{"compound": "Sc5InN6", "space_group": "P2/m", "system": "+2% uniaxial strain along [010], other dimensions held", "method": "r2SCAN", "lowest zone-center optical phonon frequency (negative if imaginary) [1/cm]": 121.3}
{"compound": "hexagonal Ru₅HfN₆", "space_group": "P-6m2", "method": "MACE-MPA-0 (machine-learned potential)", "remark": "doubtful: it relaxed to a cell whose proportions differ from the given one's by over 8%", "lowest zone-center optical phonon frequency (negative if imaginary) [1/cm]": -55.80}
{"compound": "tetragonal AlGa₂ScN₄", "space_group": "P-42m", "method": "PBEsol", "lowest zone-center optical phonon frequency (negative if imaginary) [1/cm]": 181.0}
{"compound": "tetragonal Al₃SbAs₂", "space_group": "I-4m2", "method": "PET-MAD-S 1.6 (machine-learned potential)", "lowest zone-center optical phonon frequency (negative if imaginary) [1/cm]": 75.12}
{"compound": "TlInAsBr", "space_group": "Fmmm", "method": "PET-OMat-S (machine-learned potential)", "lowest zone-center optical phonon frequency (negative if imaginary) [1/cm]": 13.46}
{"compound": "rutile SnO2", "space_group": "P42/mnm", "system": "+3.6% biaxial strain in the (001) plane, other dimensions held", "method": "PBEsol", "lowest zone-center optical phonon frequency (negative if imaginary) [1/cm]": 138.1}
{"compound": "trigonal Sn₃SeTe₂", "space_group": "P-3m1", "system": "-1.2% biaxial strain in the (0001) plane", "method": "PBEsol", "lowest zone-center optical phonon frequency (negative if imaginary) [1/cm]": 22.48}
{"compound": "magnesite (MgCO₃)", "space_group": "R-3c", "method": "PBE", "lowest zone-center optical phonon frequency (negative if imaginary) [1/cm]": 202.8, "average electronic part of the relative permittivity": 2.740, "direction-averaged n(0)": 1.655, "birefringence n_∥ − n_⊥ relative to the optic axis": -0.194, "observed": "refractive index 1.65 (magnesite, orientation-averaged, visible, relative to air), size of the birefringence 0.191 (magnesite, at 589 nm, uniaxial negative)"}